[PBEsol] C1 Hf2 N1 Zr2 in Cmmm, O dopant on a N site, 1-in-4 replacement: substitution energy = -1.64 eV